Formula	Symmetry	measured	Functional	Remark	E_form [eV per atom]
ScTeSe	Cm, #8	-	r2SCAN meta-GGA	-	-1.31
Ag2AlGaS3Te	P1	-	HSE06 hybrid DFT	-	-0.66
Ga3AlPBi3	Pmm2	-	r2SCAN meta-GGA	-	-0.09
NbV2SiC4	P3m1	-	WC	doubtful: it includes the strain energy of another functional's geometry	0.10
yttrium gallium silicide (Y₂GaSi₂)	P4/mbm, #127	-	r2SCAN meta-GGA	-	-0.75
Si₃Te₄	R-3m, #166	-	r2SCAN meta-GGA	doubtful: it includes the strain energy of another functional's geometry	0.12
palladium aluminum silicide (PdAl₄Si)	P4/mmm, #123	-	SCAN+rVV10	-	-0.36
Ti₂Ru₃IrAl₂ intermetallic	I-4m2, #119	-	AM05	-	-0.84
Zr₅Zn intermetallic	P4/mmm, #123	-	MS-PBEl	-	-0.08
Ir3Ga2Al	P4/mmm	-	r2SCAN+SOC	-	-0.60
NbIrTiAl intermetallic	F-43m, #216	-	RPA@PBEsol	not the ground state; doubtful: it includes the strain energy of another functional's geometry	-0.44
LiH3S2	C2/m	-	r2SCAN+D3(BJ)	-	-0.53
Ag₃Ga intermetallic	Pm-3m, #221	-	r2SCAN meta-GGA	-	0.03
Ti₃MoAl₂ intermetallic	P4/mmm, #123	-	BLYP+SOC	doubtful: it includes the strain energy of another functional's geometry	-0.33
tantalum niobium vanadium silicide (TaNbVSi₆)	P2, #3	-	r2SCAN meta-GGA	-	-0.47
La₃LuS₄TeSe	P1, #1	-	DFT (PBEsol)	-	-1.96
Ba₂Sr₂AsSe₂I	P2/m, #10	-	HSE06 hybrid DFT	-	-1.90
YPd intermetallic	Cmcm, #63	YPd (phase not stated): formation enthalpy -190 kJ/mol (298 K, high temperature calorimetry)	WC	-	-0.92
LaSn₂ intermetallic	Fd-3m, #227	-	r2SCAN+SOC	-	-0.48
Pb₂H₂O₂ClBr	P3m1, #156	-	HSE06 hybrid DFT	-	-1.11
Cs2Li2MgZnS4	C222	-	r2SCAN+D4	doubtful: it includes the strain energy of another functional's geometry	-1.50
strontium chromium fluoride (SrCrF₆)	P312, #149	-	r2SCAN meta-GGA	-	-3.33
hafnium mercury sulfide (HfHgS₂)	P3m1, #156	-	HSE06 hybrid DFT	doubtful: it includes the strain energy of another functional's geometry	-1.29
Ge₃Te₄	R-3m, #166	-	vdW-DF3-opt1	-	-0.06
scandium silver tin sulfide (ScAgSnS₃)	Cmc2₁, #36	-	r2SCAN meta-GGA	-	-1.11
Cd4BeS4Se	R3m	-	PET-OMat-S (machine-learned potential)	-	-0.62
tungsten titanium vanadium carbide (WTi₂VC₄)	R3m, #160	-	HSE06 hybrid DFT	doubtful: it includes the strain energy of another functional's geometry	-0.62
scandium silicide (Sc₂Si₃)	Imm2, #44	-	optB88-vdW	-	-0.51
Cd3ZnTe4	Cm	-	PBEsol+D3	-	-0.33
ZnSnS2	C2/m	-	HSE06 hybrid DFT	-	-0.44
Cu₂Rh₃Al₅ intermetallic	P4/mmm, #123	-	MACE-MPA-0 (machine-learned potential)	-	-0.74
InGa₃P₂As₂	R3m, #160	-	DFT (PBEsol)	-	-0.28